DFT results

* silicon (100) surface, initially bare with p(2×2) buckled dimers, with 6.8 × 10¹⁴ I atoms/cm² adsorbed, periodic surface cell, 1.18 nm² in area: HSE06//r²SCAN+rVV10 (remark: r2SCAN+rVV10 missed its lab check on level shifts) VBM of the upper half of the slab vs. vacuum -5.81 eV, LUMO level of the upper half of the slab relative to vacuum -4.21 eV
* bare GaN(10-10), band of the antisymmetric Ga-N stretch of N bonded to three Ga and Mo (mixed with the Ga-N stretch of N bonded to three Ga and Mo; the 2nd highest in wavenumber of 3 such; one mode per cell) at the reacting site after the step MoO2Cl2 → MoO2Cl* + Cl*, 1.0 nm² cell: PBEsol (remark: not checked against measurements; the product may have lower forms) IR intensity per cell with the field normal to the surface 17 km/mol
* amorphous Ga-Zn-O with Ga:Zn = 2:1, Ga atom (neighbours O at 1.82, 1.85 and 1.88 Å; nearest metal Ga at 2.91 Å; 1.63 Å from the defect) with the most spin in its sphere at an O vacancy (charge +1; the missing O was bonded to 3 Ga; nearest metals Ga at 1.6 Å, Ga at 2.1 Å, Ga at 2.2 Å, Ga at 3.1 Å and Zn at 3.3 Å): r²SCAN (remark: a learned potential made the glass; this form is never the stable one in HSE06) s-orbital spin population in the atom's PAW sphere 0.113 electrons, l = 1 projected spin population in the atom's PAW augmentation sphere 0.123 electrons, l = 2 spin population in the atom's PAW augmentation sphere 0.005 electrons
* bare tetragonal SrTiO3(001), SrO-ended, ordered monolayer of the alcohol C10H5F17O (R-OH → RO* + H*, R = 1H,1H,2H,2H-perfluorodecyl, H* on a surface anion), 1-molecule cell, 1.65 molecules/nm²: optB88-vdW on rev-vdW-DF2 geometries (remark: not checked against measurements) per-molecule reaction energy ΔE_r (from the uncoated surface and gaseous reactant, ΔE_r < 0 favorable) -2.81 eV
* a single Ti adatom on Zn(0001): PBEsol (remark: the same calculation in r2SCAN+rVV10 missed its lab check on barriers; functionals disagree on its spin) lowest hopping diffusion barrier 0.645 eV
* interstitial H in the near-interface region of the Al2O3/In-terminated InAs(001) system, 2.1 Å into the InAs from interface 2, the lower cation-terminated (001) face of InAs against Al2O3, bonded to 1 As at charge +1, bonded to 1 In at charge -1: HSE06 (remark: one site in one model) total spin magnetization in charge state -1 0.00 Bohr magnetons, distance from the H atom to its nearest bonded neighbor, In, in the -1 charge state 1.726 Å, intrinsic atomic orbital charge, H atom, q = -1 -0.14 e
* amorphous In-Zn-O with In:Zn = 1:5, Zn atom (bonded to 3 O; to 5 O without the defect; 3.19 Å from the defect) at an O vacancy holding one H (charge +1; as H on metal; the missing O was bonded to 1 In and 3 Zn; nearest metals In at 2.0 Å, Zn at 2.1 Å, Zn at 2.3 Å, Zn at 3.1 Å and Zn at 3.2 Å): HSE06 on r²SCAN geometries (remark: such values missed their lab check; a learned potential made the glass) ⁶⁷Zn NQCC (C_Q) 53.8 MHz
* alpha-quartz silica, B incorporated on the Si sublattice paired with Mg incorporated on the Si sublattice, ground-state configuration in each charge state: DD-r²SCAN (remark: not checked against measurements) relaxation volume in charge state 0 -0.8 Å3
* GaN:Ca,Sn (4.17 and 4.17 cat%, respectively), layered hexagonal structure with the layers fixed flat, zero external stress, random alloy modelled by one Ga44Ca2Sn2N48 SQS: r²SCAN+rVV10 (remark: not checked against measurements) lattice constant a 3.347 Å, c-axis lattice parameter 4.700 Å
* H* on Si-terminated NiSi2(111) with CH3* preadsorbed at a coverage of 5.2 nm⁻², slab area 1.15 × 10⁻¹⁴ cm² per cell: rev-vdW-DF2 (remark: this method missed its lab check on clean surfaces) E_f [reference species: H2(g)] -0.26 eV, E_ads − E_ads(clean surface), positive if weaker 0.02 eV
* a-InGaZnO4 (6.9 OH/nm²), gain peak (mostly the O-H stretch of weakly hydrogen-bonded OH bonded to Ga and In) in the infrared difference spectrum (after less before, reacting groups only, field normal to the surface, 20 cm-1 line width) of the step O-Si(SiCl3)Cl2* + H2O → O-Si(SiCl3)Cl(OH)* + HCl (earlier: Si2Cl6 binds at O-H and loses Cl as HCl; SiCl3 = trichlorosilyl), computational cell 1.2 nm² in area: r²SCAN+rVV10 (remark: such values missed their lab check in r2SCAN+rVV10; one small patch, and a learned potential made the glass; the product may have lower forms) harmonic vibrational frequency 3727 cm⁻¹
* Ir(Me-amd)(CO)2 adsorbed on Ir(111) precovered with 6.2 CN per nm², 1.61 nm² cell, Me-amd: N,N'-dimethylacetamidinate: RPBE//rev-vdW-DF2 (remark: the same calculation in rev-vdW-DF2 missed its lab check on clean surfaces; the layer rearranges into a higher form than its reference, and a lower one may exist; the search may have missed a lower arrangement of the layer; it binds differently on the clean surface) E_ads − E_ads(clean surface), positive if weaker -1.55 eV
* AlH2(CH2CHCH2)* on Al-terminated Ni2Al3(10-11): detailed balance with unit sticking on RPBE//rev-vdW-DF2 (remark: the same calculation in rev-vdW-DF2 missed its lab check on binding energies) log10 k_des (s⁻¹) at 200 °C 0.8, log10 k_des (s⁻¹) at 300 °C 4.0, log10 k_des (s⁻¹) at 400 °C 6.2
* one NO molecule on free-standing monolayer 1H-MoS2 with a vacancy of one Mo and all its six S neighbours, physically adsorbed: rev-vdW-DF2 on r²SCAN+rVV10 geometries (remark: the molecule can also react with the sheet) total spin magnetic moment 5 Bohr magnetons
* H-covered Ru(0001) (θ = 1 ML, fcc sites), surface Ru atom (bonded to 3 H and 9 Ru, and to Si of the adsorbate; 0.2 Å above the adsorbate-free surface's top heavy atom) beside intact adsorbed SiH2, areal coverage of 0.99 per square nanometer: RPBE ΔSCF on r²SCAN+rVV10 geometries (remark: its lab check passed, but had no case like this; a bond of the surface opens) Ru 3d5/2 binding energy (referenced to the Fermi level, calibrated to one measured line) 280.02 eV, Ru 3d5/2 CLS relative to the substrate component 0.03 eV
* amorphous Ga-Zn-O with Ga:Zn = 1:1, Ga atom (with a share of the trapped electrons; neighbours O at 1.82 and 1.89 Å; nearest metal Ga at 2.43 Å; 1.2 Å from the defect) at an O vacancy (charge 0; the missing O was bonded to 2 Ga and 1 Zn; nearest metals Ga at 1.2 Å, Ga at 1.7 Å, Zn at 2.7 Å, Ga at 3.1 Å and Zn at 3.3 Å): r²SCAN (remark: not checked against measurements; a learned potential made the glass; with the core hole its sign may differ) Ga 1s BE shift (initial state only) vs. mean Ga BE of the defect-free film 0.55 eV, Ga 1s binding energy shift without final-state effects, relative to the same atom in the absence of the defect 0.13 eV